Simulation summary

Compound  Symmetry  Case  Functional  Electron affinity [eV]
orthorhombic Sr₂PdO₃(001) surface  #71  d_slab = 6.4 Å  PBE  2.56
CdHgSe2  P3m1  (11-20) surface, 8.7 Å film  PBEsol  4.52
trigonal CaCd₂As₂(11-20) surface  #164  d_slab = 4.4 Å  PBEsol  3.63
monoclinic In₂Si₂O₇(110) surface  #12  d_slab = 5.2 Å  HSE06@PBE  4.77